At the DD-RSH-CAM level, a Co interstitial defect in magnesium aluminate spinel (remark: a lower state may be missing; this method missed its lab check on levels) shows an emission width at 300 K (hole capture at charge +1) of 0.84 eV.
At the DFT-HSE06 level, a Mo interstitial defect in ZnMgSe2 in P-4m2, No. 115 (chemically ordered alloy) (remark: a lower state may be missing; this method missed its lab check on levels) shows an emission width at 300 K (hole capture at charge +1) of 0.31 eV.